Compound, Symmetry, System, Theory, Remark, Result
galena (PbS), Fm-3m, "Ga on Pb's site, with the pure elements as reservoirs", r²SCAN+rVV10 with HSE06 band edges, not checked against measurements, "formation energy with the Fermi level at midgap 0.49 eV; energetically most favorable charge state, Fermi level halfway between VBM and CBM 1 e"
Y at the Σ13 (320) symmetric tilt grain boundary about [001] in fcc Cu, -, one solute atom per 0.69 nm², r²SCAN, not checked against measurements, "E_seg^FS (substitutional site in bulk Cu → most stable site on either fracture surface, negative = bound) -2.23 eV"
Sr-substituted polar orthorhombic Hf0.5Zr0.5O2 with Sr on 3.12% of cation sites and 1.56% of the O sites vacant to compensate it, -, "(111) film at 0% biaxial strain, one quasi-random Zr16Hf15SrO63 cell, uniform polarization reversal with oxygen crossing the cation planes, through Pbcm", DFT-LDA, the same calculation in r2SCAN+rVV10 missed its lab check; real films switch at far lower fields, "ideal coercive field from the steepest point of the switching energy profile, forward 19.3 MV/cm; intrinsic Ec from the steepest slope of the path (backward) 17.6 MV/cm"
O-precovered Ru(0001) (13.8 O per nm²) with adsorbed HF, -, 1.02 nm² cell, rev-vdW-DF2, -, adsorbate F–H bond length 0.94 angstrom
"hydroxylated monoclinic HfO2(001), with 7.6 bridging OH per nm²", -, "Ti atom (in C9H21O3Ti; bonded to 3 O, and to 3 O of the surface) of the adsorbed product of the step O-H* + Ti(OiPr)4 → O-Ti(OiPr)3* + iPrOH, coverage 0.95 per nm²", r²SCAN+rVV10, the product may have lower forms, minimum Ti–O bond length 1.82 angstrom; maximum Ti–O bond length 1.95 angstrom; shortest adsorbate–surface Ti–O distance 1.99 angstrom; length of the longest bond from titanium to surface oxygen 2.15 angstrom; perpendicular height above the outermost heavy atom of the adsorbate-free substrate 0.9 angstrom
"amorphous multicomponent oxide with In, Ga and Zn cations in a mole ratio of 3:2:1", -, "O atom (neighbours In at 2.10 Å (which has 5 O), In at 2.11 Å (6 O), In at 2.11 Å (5 O); 3.02 Å from the defect) at an O vacancy holding one H (charge -1; as H on metal; the missing O was bonded to 2 In and 1 Ga; nearest metals In at 1.9 Å, In at 2.1 Å, Ga at 2.4 Å, Ga at 3.3 Å and Ga at 3.4 Å)", LAK on r²SCAN geometries, "such values missed their lab check; a learned potential made the glass; it may ionize in a larger cell; metals trap two of the electrons, and in HSE06 such forms are almost never as stable as charge +1", nuclear quadrupole coupling constant C_Q of ¹⁷O 5.41 MHz; ηQ 0.10
the aqueous cleavage of the Si-Si bond of SiH2(SiH3)-SiH3 (a cluster model of silicon) by HF2⁻, -, "2 further explicit waters, etchant at 1 mol/L, associative path", DLPNO-CCSD(T)/CBS//B3LYP-D4 plus ωB97M-V/SMD solvation, this method missed its lab check, "ΔG‡(25 °C, largest rise from reactants or any earlier minimum) 113.0 kJ mol⁻¹; log10 of the reaction rate per bond in 1/s from the Eyring equation at 25 °C with 1 M etchant -7.0"
a-ZrSiO4, -, "one H2 molecule, at one cell's lowest site, centred 2.55 Å from the nearest atom of the undisturbed glass, closest contact H to O 2.43 Å", r²SCAN on r²SCAN+rVV10 geometries, not checked against measurements; a learned potential made the glass, "solution energy (relative to the free gas, negative if bound) 0.03 eV"
Rh(111) (clean), -, "band of the antisymmetric deformation of CH3 bonded to N (the higher in wavenumber of 2 such; 2 modes per cell) at the reacting site before the step NMe2* + H* → HNMe2 (earlier: HNMe2 dissociates at a bond to H), 1.0 nm² cell", r²SCAN+rVV10, such values missed their lab check in r2SCAN+rVV10, intensity-weighted mean harmonic frequency 1468 cm⁻¹; ω_harm (D in place of H) 1111 cm⁻¹
"substitutional Mn on Si sites at the MoSi2(110)/TiN(111) interface (tetragonal MoSi2, Ti-terminated TiN)", -, "one solute atom per 0.71 nm², matched at 4:9 surface cells, rotated by 0.1°, TiN strained by 0.9% and 0.6%", GGA-PBEsol, "the same calculation in r2SCAN missed its lab check; an idealized interface, with no sites tried inside the TiN; the conductor would break within itself first", "Rice-Wang ΔW_sep per solute, solute retained on the cleaved MoSi2 surface (< 0 embrittling) -0.81 eV"
gas-phase ion-pair formation e⁻ + SbCl3(NMe3) → SbCl2(NMe3)⁺ + Cl⁻ + e⁻, -, -, r²SCAN-D4//ωB97X-D3(BJ), not checked against measurements, 0 K thermochemical limit for the reaction 5.98 eV
zinc oxide, -, "substitutional phosphorus impurity at the oxygen site, net spin 0 μB at charge +7 and 1 μB at charge +6", r²SCAN, "it has rearranged away from the named sites; the same atoms are lower as another defect; an unsure charge correction; one vibration describes it poorly; one charge would lose its carrier to a band; from an extrapolated curve; such barriers missed their lab check, and real ones can be far lower", "classical e⁻ capture barrier (CCD curve crossing, q_initial = +7) 0.43 eV; ΔEb for e⁻ capture (Marcus), initial charge state +7 0.15 eV; Eb,p (classical, CC diagram, q = +6 before capture) 0.71 eV; Marcus hole-capture barrier, q = +6 0.66 eV"